| Compound | Symmetry | System | observed | Method | Remark | Ionisation energy [eV] |
|---|---|---|---|---|---|---|
| cubic aluminium nitride(110) surface | F-43m, no. 216 | 7.7 Å thick film | AlN (P63mc): ionisation energy 9.5 eV (air-exposed epitaxial film, unchanged after sputter and anneal, synchrotron ARUPS) | HSE06@PBE | - | 6.36 |
| PtMnSeS3 | - | nanosheet | - | DFT-LDA | doubtful | 6.30 |